hydroxyl-terminated monoclinic HfO$_2$ ($\bar{1}$11) (terminal OH: 2.3 nm⁻², bridging OH: 2.3 nm⁻², H$_2$O: 2.3 nm⁻²), surface Hf atom (bonded to 6 O, and to O of the adsorbate; 1.9 Å below the adsorbate-free surface's top heavy atom) beside the adsorbed product of the step O-H* + Ti(OiPr)4 → O-Ti(OiPr)3* + iPrOH, adsorption density 0.76 nm⁻² by PBEsol ΔSCF on r²SCAN+rVV10 geometries (remark: its lab check passed, but had no case like this; the product may have lower forms; less sure for a transition metal in a compound) -> XPS chemical shift of Hf 4f7/2 from the substrate component 0.06 eV